Simulation summary

formula; symmetry; case; theory; result
half-Heusler HfPtGe; No. 216; -; GGA-PBEsol; "lattice constant a 6.106 Å; density 13.02 g/cm³; mean distance to the nearest neighbour 2.644 Å; shortest distance between two atoms 2.644 Å"
InGaSSe; No. 186; -; r2SCAN+D3(BJ); "lattice constant a 3.804 Å; lattice constant c 16.25 Å; density 4.822 g/cm³; mean distance to the nearest neighbour 2.490 Å; mean spacing of the layers 8.123 Å"
ordered W₀.₅Mo₀.₅Se₂; No. 164; indium incorporated on the molybdenum sublattice, 1 in 6; PBE+D3(BJ); "lattice constant a 3.312 Å; lattice constant c 25.48 Å; mean distance from the doped site to its 6 nearest neighbours 2.732 Å; change in volume per atom 2.057 %"
Hf₃CN₂; No. 164; lead incorporated on the hafnium sublattice (site 2 of 3), 5.56% Pb; r²SCAN; "lattice constant a 3.247 Å; lattice constant c 15.93 Å; mean distance from the doped site to its 6 nearest neighbours 2.491 Å; change in volume per atom 2.521 %"